Calculated properties

With DFT-r2SCAN, we obtain for YScCr2Si2C (space group Cm) a magnetic moment per atom of 0.00 Bohr magnetons per atom.
With DFT-r2SCAN, we obtain for KLi₂PbF₈ (space group P1̄, #2) a magnetic moment per atom of 0.08 Bohr magnetons per atom.
With DFT-r2SCAN, we obtain for CeMgPd₂As₂ (space group P3̄m1, #164) a magnetic moment per atom of 0.00 Bohr magnetons per atom.
Calculations on LiScPaS₄ (space group Imma, #74) with DFT-r2SCAN yield a magnetic moment per atom of 0.14 Bohr magnetons per atom.
Calculations on Ba2AlAmO5 (space group P21) with DFT-r2SCAN yield a magnetic moment per atom of 0.67 Bohr magnetons per atom.
Calculations on La₃Fe₂Pd₂Ge₄ (space group Immm, #71) with DFT-r2SCAN yield a magnetic moment per atom of 0.00 Bohr magnetons per atom.
With r2SCAN+U+rVV10, we obtain for KFe₂Br₈ (space group C2/m, #12) a magnetic moment per atom of 0.00 Bohr magnetons per atom.
Calculations on Rb₃ScNp₂O₉ (space group P3̄m1, #164) with DFT-r2SCAN yield a magnetic moment per atom of 0.00 Bohr magnetons per atom.
Calculations on Rb3SrCu2Cl9 (space group P-3m1) with r2SCAN+rVV10 yield a magnetic moment per atom of 0.00 Bohr magnetons per atom.
Calculations on MnTi4N5 (space group I4/mmm) with DFT-r2SCAN yield a magnetic moment per atom of 0.00 Bohr magnetons per atom.
Calculations on Pt2NiIn (space group P4/mmm) with DFT-r2SCAN yield a magnetic moment per atom of 0.20 Bohr magnetons per atom.
Calculations on Na₃BiPu₂S₆ (space group C2/m, #12) with DFT-r2SCAN yield a magnetic moment per atom of 0.00 Bohr magnetons per atom.
Calculations on BaSr2 (space group Cmcm) with DFT-r2SCAN yield a magnetic moment per atom of 0.03 Bohr magnetons per atom.
With DFT-r2SCAN, we obtain for Mn₄CrS₈ (space group R3̄m, #166) a magnetic moment per atom of 1.38 Bohr magnetons per atom.
Calculations on Eu₆TaO₁₂ (space group R3̄, #148) with DFT-r2SCAN yield a magnetic moment per atom of 1.84 Bohr magnetons per atom.
Calculations on Y₂Co₂In₂C (space group C2/m, #12) with DFT-r2SCAN yield a magnetic moment per atom of 0.00 Bohr magnetons per atom.
Calculations on Cr₂FeNi (space group Pmmm, #47) with DFT-r2SCAN yield a magnetic moment per atom of 0.91 Bohr magnetons per atom.
Calculations on Mg₂PaPuO₈ (space group Cmmm, #65) with DFT-r2SCAN yield a magnetic moment per atom of 0.00 Bohr magnetons per atom.
With DFT-r2SCAN, we obtain for Li₃Pa₂PuSe₆ (space group C2/m, #12) a magnetic moment per atom of 0.00 Bohr magnetons per atom.
With DFT-r2SCAN, we obtain for ScFe₂Ge₂ (space group Pbcm, #57) a magnetic moment per atom of 0.00 Bohr magnetons per atom.
With DFT-r2SCAN, we obtain for YFe₆Ge₆ (space group P6/mmm, #191) a magnetic moment per atom of 0.00 Bohr magnetons per atom.
With DFT-r2SCAN, we obtain for Nb2Mn3Pd (space group Ama2) a magnetic moment per atom of 0.00 Bohr magnetons per atom.
Calculations on Tl₃NpBr₇ (space group Cm, #8) with r2SCAN+rVV10 yield a magnetic moment per atom of 0.27 Bohr magnetons per atom.
With r2SCAN+U, we obtain for Sr₄ScMoO₈ (space group P2/m, #10) a magnetic moment per atom of 0.00 Bohr magnetons per atom.